PET-MAD-S 1.6 (machine-learned potential) gives Li<sub>3</sub>AgAuF<sub>5</sub> (Imm2) a highest zone-centre vibration of the computed cell of 520.8 cm⁻¹.
PET-OMat-S (machine-learned potential) gives zinc-blende cadmium(II) selenide a highest zone-centre vibration of the computed cell of 168.2 cm⁻¹.
PBE gives Li<sub>4</sub>SO (P4/mmm) a highest zone-centre vibration of the computed cell of 643.6 cm⁻¹.
MACE-MPA-0 (machine-learned potential) gives Cs<sub>2</sub>H<sub>4</sub>AsPO<sub>8</sub> (Pm) a highest zone-centre vibration of the computed cell of 2921 cm⁻¹.
MACE-MPA-0 (machine-learned potential) gives Pt4Ag4Mg3Pb (Pmm2) a highest zone-centre vibration of the computed cell of 261.6 cm⁻¹.
r2SCAN predicts that tin(IV) oxide (P4<sub>2</sub>/nmc) has a highest zone-centre vibration of the computed cell of 736.1 cm⁻¹.
PET-OMat-S+D3(BJ) (machine-learned potential) gives Ca<sub>2</sub>Ti<sub>3</sub>O<sub>8</sub> (C2/m) a highest zone-centre vibration of the computed cell of 682.3 cm⁻¹.
CHGNet 0.3.0 (machine-learned potential) predicts that SiGe7 (P-43m) has a highest zone-centre vibration of the computed cell of 213.2 cm⁻¹ and an energy of mixing from Ge and Si in the Fd-3m structure of -6.995 meV/atom.
MACE-MPA-0 (machine-learned potential) predicts that SnPb<sub>3</sub>S<sub>4</sub> (Pm-3m) has a highest zone-centre vibration of the computed cell of 116.7 cm⁻¹.
PBE+D3(BJ) gives HfZrCl<sub>8</sub> (P2) a highest zone-centre vibration of the computed cell of 393.4 cm⁻¹ and an energy of mixing from HfCl4 and ZrCl4 in the P2/c structure of -0.125 meV/atom.
MACE-MPA-0 (machine-learned potential) predicts that Cu<sub>6</sub>TeS<sub>2</sub>Se<sub>3</sub> (P3m1) has a highest zone-centre vibration of the computed cell of 302.1 cm⁻¹.
RPBE gives KIn<sub>2</sub>Ga (F-43m) a highest zone-centre vibration of the computed cell of 146.0 cm⁻¹.
r2SCAN predicts that In<sub>3</sub>SbAs<sub>2</sub> (Cmc2<sub>1</sub>) has a highest zone-centre vibration of the computed cell of 216.1 cm⁻¹.
PBEsol gives a sheet of Mo<sub>3</sub>WTe<sub>8</sub> a highest zone-centre vibration of the computed cell of 292.0 cm⁻¹.
r2SCAN gives SrCd<sub>2</sub>P<sub>2</sub> (C2/m) a highest zone-centre vibration of the computed cell of 288.1 cm⁻¹.
PBEsol predicts that ZnCdC<sub>2</sub>O<sub>6</sub> (R-3) has a highest zone-centre vibration of the computed cell of 1395 cm⁻¹ and an energy of mixing from CdCO3 and ZnCO3 in the R-3c structure of -0.619 meV/atom.